Calculated properties

- a-InGaZnO₄, In atom (bonded to 6 O; 2.88 Å from the defect) at interstitial H (charge +1; as a hydroxyl; nearest metals In at 2.4 Å, In at 2.7 Å, Zn at 2.8 Å, Ga at 2.8 Å and In at 2.9 Å): r2SCAN meta-GGA (remark: such values missed their lab check, which had only other elements; a learned potential made the glass; the sign means little, as η is near 1) quadrupole coupling constant C_Q of ¹¹⁵In -203 MHz, electric field gradient asymmetry parameter 1
- model SiOCH: methylated a-SiO₂, 2.8 Si-CH₃ nm⁻², 1.4 OH nm⁻², reaction O-H* + Mo(PhEt)2 → O-Mo(PhEt)(PhEt·H)* (Mo(PhEt)2 = bis(ethylbenzene)molybdenum), 1.45 nm² cell, gas at 10 Pa: transition-state theory on r2SCAN+rVV10 (remark: this method missed its lab check on sticking probabilities; a lower path may exist; one patch of a glass that a learned potential made; the saddle may be that of another motion; the slab may have a lower form) Arrhenius activation energy at 250 °C, relative to the adsorbed state 1.42 eV, log₁₀ of the Arrhenius prefactor for the surface reaction starting from the adsorbed state, in s⁻¹, at 250 °C 12.9, log10 of the surface reaction rate constant relative to the adsorbed state, k in s⁻¹, T = 250 °C -0.8, log10 of the rate constant of the reverse reaction in s⁻¹ at 250 °C 3.4, log10 of the site-normalised forward rate (s⁻¹) at 250 °C, reverse step neglected -7.6
- adsorbed cyclo[CH(SiH₃)CHCHCHCH] species on (011)-oriented, silicon-terminated RhSi (isostructural with MnP, axes chosen so that b < a < c): RPBE//rev-vdW-DF2 (remark: the same calculation in rev-vdW-DF2 missed its lab check; a pose with a barely broken bond is lower; some starts fell apart, so it may be short-lived) adsorption energy (negative values indicate binding) -0.18 eV, energy of formation from SiH₄(g), CH₄(g) and H₂(g) 6.49 eV
- BiMe3 adsorbed on hydroxylated α-Al2O3(0001), with 15.3 bridging OH per nm², coverage 0.73 per nm², intact: r2SCAN+rVV10 (remark: not checked against measurements) E_ads (negative for stable adsorption) -0.51 eV